Relaxed structures from a DFT study of O on As's site at the As core of the 90° Shockley partial in BAs (F-43m)

They can include metastable forms and reference structures, such as a clean host or a free molecule. Learned potentials proposed many of the starting structures, and made any amorphous part.

The defect in the dipole's cell (As287B288O), relaxed in r2SCAN:
576
Lattice="16.5858 -16.6472 0.0114 18.557 16.6472 -0.0169 0 0 13.5337" pbc="T T T"
As 17.322 -14.204 0.036
B 19.238 -13.496 0.03
As 13.276 -11.448 0.029
As 19.15 -11.423 0.019
B 15.231 -10.741 0.025
B 21.069 -10.702 0.008
As 9.281 -8.686 0.024
As 15.2 -8.657 0.016
B 11.253 -7.967 0.008
B 17.159 -7.966 0.011
As 17.182 -5.887 0.008
B 7.258 -5.173 0.015
B 13.263 -5.175 0.008
B 19.147 -5.201 0
As 30.602 -3.188 0.03
As 7.19 -3.079 0.007
As 13.345 -3.086 0.007
As 19.236 -3.125 0
B 3.211 -2.43 0.032
B 15.36 -2.413 0.004
As 32.266 -0.377 0.05
As 15.584 -0.337 0.017
B 0.978 0.354 0.049
B 17.572 0.352 -0.002
As 17.801 2.425 0.004
As 29.974 2.369 0.041
As 6.491 2.488 0.008
As 12.066 2.555 0.018
B 19.792 3.115 0.002
B 31.92 3.12 0.028
B 14.003 3.182 0.003
As 25.858 5.109 0.03
As 14.077 5.234 0.002
As 19.894 5.192 0.004
B 27.839 5.836 0.019
B 16.021 5.908 0.001
B 21.878 5.869 0.01
As 16.05 7.971 0.004
As 21.908 7.957 0.009
B 23.878 8.648 0.016
B 12.183 8.659 0.004
B 17.993 8.663 0.003
As 12.165 10.707 0.014
As 17.97 10.736 0.006
As 23.86 10.747 0.009
B 14.086 11.402 0.009
B 19.911 11.432 0.007
As 19.83 13.51 0.012
B 15.913 14.188 0.017
As 2.981 -0.339 0.074
B 30.266 0.293 0.065
B 6.742 0.393 0.082
B 25.84 2.98 0.055
B 11.607 0.571 0.293
B 9.953 0.565 0.99
As 9.327 2.542 1.523
As 10.306 -3.007 1.591
As 24.449 -0.438 1.627
B 7.364 5.973 1.636
As 14.4 -14.212 1.729
B 16.329 -13.5 1.725
As 16.233 -11.426 1.715
As 22.04 -11.394 1.691
B 12.26 -10.776 1.72
B 18.171 -10.73 1.709
As 12.239 -8.667 1.706
As 18.138 -8.656 1.701
As 23.933 -8.64 1.667
B 8.292 -7.967 1.716
B 14.212 -7.965 1.709
B 20.081 -7.959 1.694
B 25.875 -7.983 1.679
As 14.232 -5.871 1.706
As 20.104 -5.892 1.69
As 25.87 -5.948 1.677
As 8.291 -5.84 1.702
B 16.215 -5.191 1.701
B 22.057 -5.212 1.679
B 27.768 -5.209 1.694
B 10.281 -5.126 1.653
As 4.241 -3.104 1.724
As 16.302 -3.109 1.701
As 22.141 -3.144 1.676
As 27.728 -3.125 1.695
B 24.107 -2.501 1.671
B 29.643 -2.478 1.726
B 6.199 -2.366 1.734
B 12.388 -2.352 1.68
B 18.294 -2.425 1.689
As 18.503 -0.351 1.682
As 29.278 -0.444 1.74
B 20.513 0.338 1.653
B 33.216 0.349 1.713
B 14.7 0.367 1.719
As 14.904 2.445 1.696
As 20.758 2.408 1.685
As 3.638 2.455 1.714
B 28.895 3.005 1.731
B 16.867 3.128 1.695
B 22.796 3.065 1.688
B 5.518 3.196 1.689
B 11.18 3.308 1.678
As 28.839 5.129 1.713
As 16.967 5.201 1.693
As 22.867 5.158 1.697
As 11.203 5.313 1.684
B 24.867 5.823 1.721
B 13.14 5.945 1.689
B 18.93 5.891 1.694
As 24.881 7.947 1.708
As 13.153 7.987 1.691
As 18.966 7.969 1.695
B 15.086 8.666 1.693
B 20.926 8.66 1.698
As 15.062 10.724 1.697
As 20.908 10.746 1.699
B 16.987 11.425 1.697
B 22.864 11.454 1.701
As 16.906 13.495 1.699
B 18.821 14.202 1.701
As 18.603 16.294 1.71
As 12.733 -0.28 1.764
B 3.96 0.375 1.776
As 26.824 2.294 1.776
As 6.029 -0.267 1.871
B 26.451 0.281 2.093
As 9.848 -0.236 3.026
B 8.351 3.279 3.245
B 9.405 -2.299 3.292
As 21.417 -0.372 3.334
B 23.407 0.281 3.29
As 8.33 5.303 3.307
As 17.328 -14.202 3.416
B 19.241 -13.491 3.413
As 13.287 -11.44 3.411
As 19.15 -11.423 3.401
B 15.239 -10.737 3.406
B 21.071 -10.719 3.389
As 9.282 -8.681 3.407
As 15.205 -8.655 3.399
As 21.039 -8.661 3.384
B 11.251 -7.951 3.393
B 17.163 -7.965 3.393
B 22.971 -7.976 3.366
As 17.186 -5.887 3.388
As 22.978 -5.935 3.372
As 11.259 -5.832 3.372
B 24.919 -5.307 3.373
B 13.254 -5.158 3.398
B 19.149 -5.199 3.381
B 7.309 -5.112 3.403
As 24.939 -3.288 3.377
As 30.616 -3.177 3.398
As 13.313 -3.061 3.404
As 19.238 -3.125 3.375
As 7.297 -2.974 3.397
B 3.195 -2.434 3.408
B 15.345 -2.405 3.397
B 21.207 -2.445 3.362
As 32.294 -0.366 3.39
As 2.966 -0.34 3.424
As 15.563 -0.33 3.432
B 30.295 0.318 3.367
B 0.988 0.357 3.406
B 11.792 0.397 3.439
B 17.576 0.353 3.396
As 23.751 2.348 3.398
As 17.805 2.427 3.384
As 29.987 2.393 3.411
As 12.029 2.485 3.366
As 6.468 2.557 3.395
B 13.978 3.146 3.383
B 19.799 3.114 3.377
B 31.934 3.129 3.401
As 25.858 5.115 3.435
As 14.064 5.215 3.378
As 19.899 5.194 3.382
B 27.846 5.842 3.408
B 16.013 5.895 3.382
B 21.885 5.874 3.384
B 10.251 5.978 3.365
As 10.249 8.006 3.37
As 16.045 7.961 3.381
As 21.917 7.968 3.387
B 12.183 8.676 3.371
B 17.989 8.657 3.386
B 23.893 8.669 3.394
As 12.166 10.727 3.371
As 17.968 10.731 3.386
As 23.887 10.782 3.389
B 14.091 11.411 3.386
B 19.907 11.428 3.389
As 19.823 13.505 3.389
B 15.926 14.194 3.388
B 26.827 -2.569 3.491
B 25.848 2.983 3.473
B 6.921 0.561 3.696
As 26.549 -0.583 3.912
B 8.567 0.555 4.401
As 24.241 -0.562 4.939
As 9.19 2.522 4.924
As 10.293 -3.005 5.041
B 20.507 0.344 5.039
B 7.371 5.956 5.024
As 14.397 -14.215 5.112
B 16.328 -13.504 5.11
As 16.232 -11.429 5.1
As 22.036 -11.388 5.089
B 12.284 -10.745 5.102
B 18.169 -10.734 5.094
As 12.253 -8.651 5.087
As 18.133 -8.661 5.086
As 23.936 -8.65 5.055
B 8.29 -7.968 5.098
B 14.221 -7.957 5.089
B 20.074 -7.97 5.077
B 25.874 -7.983 5.073
As 25.875 -5.953 5.077
As 14.24 -5.869 5.083
As 20.088 -5.909 5.073
As 8.29 -5.846 5.091
B 27.81 -5.297 5.1
B 16.221 -5.191 5.08
B 22.032 -5.239 5.063
B 10.275 -5.125 5.07
As 27.805 -3.269 5.131
As 22.087 -3.19 5.061
As 4.221 -3.122 5.092
As 16.311 -3.112 5.077
B 24.023 -2.575 5.055
B 29.669 -2.497 5.097
B 6.158 -2.37 5.087
B 18.301 -2.424 5.068
B 12.34 -2.347 5.117
As 29.521 -0.398 5.094
As 18.516 -0.349 5.07
B 33.239 0.347 5.082
B 3.84 0.371 5.132
B 14.584 0.374 5.137
As 14.889 2.444 5.083
As 20.747 2.415 5.069
As 3.633 2.461 5.096
B 16.863 3.123 5.074
B 22.768 3.087 5.068
B 28.967 3.094 5.12
B 5.521 3.213 5.092
B 11.129 3.18 5.052
As 11.176 5.241 5.052
As 16.965 5.199 5.074
As 22.856 5.173 5.078
As 28.883 5.178 5.099
B 24.853 5.848 5.101
B 13.119 5.913 5.064
B 18.93 5.887 5.074
As 13.141 7.969 5.063
As 18.965 7.964 5.076
As 24.875 7.959 5.089
B 15.082 8.648 5.07
B 20.924 8.654 5.079
As 15.065 10.705 5.068
As 20.904 10.738 5.079
B 16.988 11.421 5.076
B 22.857 11.44 5.081
As 16.916 13.494 5.077
B 18.833 14.201 5.083
As 18.636 16.296 5.086
As 5.795 -0.287 5.177
As 12.503 -0.257 5.237
As 27.004 2.348 5.185
B 27.583 0.316 5.373
As 8.673 -0.267 6.408
B 22.976 -7.965 6.75
B 21.195 -2.448 6.75
B 9.137 -2.33 6.667
As 21.426 -0.375 6.717
B 23.459 0.301 6.683
As 23.754 2.368 6.74
B 8.347 3.255 6.657
As 8.321 5.282 6.711
B 10.25 5.946 6.742
As 10.251 7.977 6.745
As 17.325 -14.205 6.806
B 19.239 -13.496 6.799
As 13.285 -11.441 6.797
As 19.15 -11.423 6.787
B 15.237 -10.737 6.793
B 21.069 -10.704 6.776
As 9.281 -8.68 6.793
As 15.202 -8.654 6.784
As 21.039 -8.65 6.77
B 11.255 -7.963 6.776
B 17.16 -7.965 6.779
As 11.271 -5.854 6.754
As 17.18 -5.887 6.774
As 22.987 -5.917 6.756
B 24.933 -5.263 6.767
B 7.257 -5.173 6.783
B 13.264 -5.174 6.775
B 19.142 -5.201 6.766
As 24.967 -3.213 6.773
As 30.644 -3.223 6.767
As 7.189 -3.079 6.775
As 13.345 -3.085 6.772
As 19.226 -3.126 6.764
B 26.91 -2.589 6.841
B 3.213 -2.431 6.8
B 15.359 -2.412 6.768
As 32.361 -0.374 6.78
As 2.986 -0.339 6.846
As 15.584 -0.336 6.779
B 30.421 0.302 6.769
B 0.987 0.354 6.823
B 17.573 0.352 6.756
As 17.801 2.426 6.766
As 30.001 2.374 6.812
As 6.49 2.486 6.775
As 12.067 2.555 6.783
B 25.827 3.016 6.809
B 19.791 3.115 6.762
B 31.94 3.128 6.799
B 14.003 3.183 6.766
As 25.849 5.13 6.789
As 14.077 5.236 6.763
As 19.894 5.192 6.768
B 27.84 5.844 6.785
B 16.022 5.907 6.765
B 21.877 5.869 6.772
As 16.051 7.969 6.765
As 21.907 7.957 6.774
B 12.192 8.637 6.763
B 23.877 8.647 6.783
B 17.994 8.661 6.768
As 12.184 10.672 6.773
As 17.973 10.733 6.769
As 23.859 10.747 6.776
B 14.105 11.375 6.759
B 19.912 11.431 6.773
As 19.834 13.509 6.777
B 15.943 14.179 6.772
B 6.74 0.392 6.85
B 11.608 0.57 7.058
As 27.232 -0.598 7.17
B 9.954 0.563 7.757
As 9.328 2.539 8.29
As 23.929 -8.653 8.435
B 25.873 -8.009 8.447
B 22.041 -5.222 8.448
B 10.28 -5.126 8.421
As 22.108 -3.155 8.444
As 10.305 -3.007 8.358
B 12.389 -2.352 8.447
As 29.481 -0.566 8.354
As 18.485 -0.351 8.45
As 24.224 -0.413 8.414
B 20.481 0.341 8.423
As 20.746 2.41 8.45
B 11.181 3.305 8.445
B 7.362 5.964 8.404
As 14.399 -14.218 8.502
B 16.328 -13.504 8.497
As 16.231 -11.43 8.485
As 22.037 -11.399 8.458
B 12.251 -10.787 8.487
B 18.169 -10.733 8.477
As 12.234 -8.674 8.474
As 18.134 -8.66 8.469
B 8.29 -7.969 8.485
B 14.209 -7.97 8.477
B 20.076 -7.964 8.462
As 25.871 -5.983 8.45
As 14.229 -5.874 8.473
As 20.093 -5.899 8.457
As 8.29 -5.841 8.47
B 27.806 -5.337 8.491
B 16.211 -5.194 8.468
As 27.801 -3.318 8.517
As 4.24 -3.105 8.494
As 16.295 -3.111 8.468
B 29.701 -2.593 8.468
B 24.059 -2.498 8.453
B 6.198 -2.367 8.502
B 18.283 -2.426 8.455
As 12.736 -0.28 8.53
B 33.218 0.343 8.49
B 3.957 0.373 8.55
B 14.704 0.368 8.485
As 26.732 2.305 8.547
As 14.905 2.446 8.462
As 3.636 2.453 8.483
B 28.866 2.971 8.493
B 16.869 3.127 8.461
B 22.781 3.073 8.453
B 5.517 3.192 8.457
As 28.824 5.111 8.478
As 16.967 5.202 8.459
As 22.859 5.162 8.463
As 11.205 5.309 8.45
B 24.862 5.819 8.494
B 13.143 5.936 8.455
B 18.93 5.89 8.461
As 24.879 7.945 8.478
As 13.159 7.973 8.458
As 18.965 7.968 8.463
B 15.09 8.657 8.458
B 20.925 8.659 8.465
As 15.071 10.711 8.461
As 20.907 10.744 8.468
B 16.993 11.419 8.463
B 22.863 11.452 8.47
As 16.918 13.488 8.465
B 18.828 14.199 8.469
As 18.607 16.29 8.488
As 6.027 -0.268 8.641
B 26.176 0.278 8.635
As 9.849 -0.236 9.793
B 8.351 3.274 10.013
B 22.965 -7.987 10.132
As 22.967 -5.949 10.136
As 11.256 -5.837 10.14
B 24.906 -5.329 10.132
B 19.139 -5.204 10.149
As 24.92 -3.315 10.129
As 19.22 -3.13 10.143
B 21.18 -2.447 10.132
B 9.406 -2.299 10.059
As 21.357 -0.373 10.122
As 32.246 -0.388 10.149
B 23.308 0.297 10.087
As 12.03 2.484 10.134
B 19.798 3.113 10.149
As 14.065 5.214 10.149
As 8.329 5.297 10.075
B 10.251 5.967 10.134
As 10.25 7.991 10.141
As 17.323 -14.206 10.188
B 19.237 -13.495 10.182
As 13.27 -11.459 10.178
As 19.146 -11.428 10.169
B 15.227 -10.749 10.174
B 21.068 -10.724 10.157
As 9.276 -8.693 10.175
As 15.197 -8.665 10.166
As 21.034 -8.668 10.151
B 11.245 -7.96 10.161
B 17.156 -7.972 10.161
As 17.178 -5.893 10.156
B 13.251 -5.161 10.165
B 7.308 -5.113 10.171
As 30.643 -3.216 10.178
As 13.312 -3.063 10.172
As 7.297 -2.975 10.165
B 26.822 -2.628 10.187
B 3.192 -2.435 10.179
B 15.343 -2.406 10.166
As 2.958 -0.342 10.199
As 15.562 -0.33 10.203
B 30.19 0.288 10.156
B 0.974 0.353 10.187
B 11.794 0.397 10.206
B 17.575 0.353 10.172
As 17.805 2.427 10.155
As 23.714 2.352 10.171
As 29.942 2.362 10.178
As 6.468 2.554 10.163
B 13.98 3.146 10.152
B 31.907 3.106 10.168
As 25.844 5.095 10.216
As 19.898 5.193 10.152
B 27.831 5.822 10.177
B 16.014 5.895 10.152
B 21.884 5.873 10.156
As 16.045 7.962 10.154
As 21.916 7.967 10.156
B 12.194 8.637 10.153
B 17.988 8.656 10.155
B 23.892 8.666 10.164
As 12.186 10.667 10.166
As 17.966 10.73 10.158
As 23.887 10.78 10.158
B 14.101 11.38 10.158
B 19.905 11.427 10.159
As 19.82 13.503 10.161
B 15.935 14.178 10.154
B 25.809 2.958 10.27
As 26.528 -0.628 10.428
B 6.922 0.559 10.464
B 8.569 0.554 11.169
As 24.255 -0.569 11.651
As 9.191 2.522 11.692
As 23.934 -8.653 11.821
B 20.07 -7.973 11.843
B 25.871 -7.989 11.838
As 25.87 -5.961 11.837
As 20.085 -5.911 11.839
B 16.217 -5.195 11.848
B 22.027 -5.241 11.826
B 10.274 -5.128 11.836
As 22.077 -3.19 11.817
As 16.309 -3.115 11.848
As 10.293 -3.006 11.809
B 24.008 -2.579 11.797
B 18.299 -2.425 11.842
B 20.503 0.342 11.837
As 20.744 2.414 11.847
B 16.864 3.123 11.845
B 11.13 3.179 11.821
As 11.176 5.239 11.823
As 16.965 5.2 11.844
B 13.12 5.907 11.841
B 18.93 5.887 11.844
B 7.37 5.954 11.791
As 13.142 7.961 11.848
As 18.964 7.965 11.846
B 15.08 8.649 11.847
B 20.924 8.653 11.848
As 20.903 10.738 11.848
B 22.856 11.44 11.849
As 14.376 -14.222 11.881
B 16.315 -13.513 11.876
As 16.224 -11.436 11.867
As 22.035 -11.39 11.856
B 12.261 -10.773 11.868
B 18.163 -10.739 11.86
As 12.241 -8.668 11.853
As 18.129 -8.666 11.853
B 8.289 -7.973 11.866
B 14.213 -7.968 11.856
As 14.235 -5.876 11.85
As 8.29 -5.848 11.858
B 27.801 -5.303 11.859
As 27.795 -3.277 11.854
As 4.221 -3.123 11.861
B 29.667 -2.526 11.853
B 6.157 -2.37 11.855
B 12.34 -2.347 11.885
As 29.419 -0.463 11.898
As 18.513 -0.351 11.855
As 5.795 -0.287 11.945
B 33.162 0.338 11.869
B 3.841 0.37 11.899
B 14.584 0.373 11.907
As 14.889 2.444 11.853
As 3.633 2.46 11.863
B 28.905 3.023 11.892
B 22.764 3.085 11.852
B 5.521 3.212 11.859
As 28.851 5.133 11.865
As 22.855 5.17 11.853
B 24.853 5.839 11.878
As 24.875 7.952 11.861
As 15.061 10.709 11.854
B 16.984 11.422 11.85
As 16.904 13.496 11.857
B 18.823 14.2 11.856
As 18.596 16.29 11.861
As 12.503 -0.257 12.005
As 26.944 2.194 11.986
B 27.401 -0.054 12.172
O 26.878 -0.878 13.208
As 8.674 -0.267 13.174
B 9.137 -2.33 13.434
B 26.867 -2.314 13.423
B 8.348 3.257 13.425
As 21.041 -8.647 13.535
B 22.978 -7.958 13.514
As 11.271 -5.857 13.52
As 22.993 -5.908 13.516
B 24.938 -5.244 13.517
As 24.98 -3.192 13.493
B 21.213 -2.447 13.519
As 21.483 -0.381 13.494
B 23.57 0.287 13.451
As 23.776 2.358 13.517
As 8.321 5.285 13.478
B 10.249 5.952 13.511
As 10.248 7.985 13.515
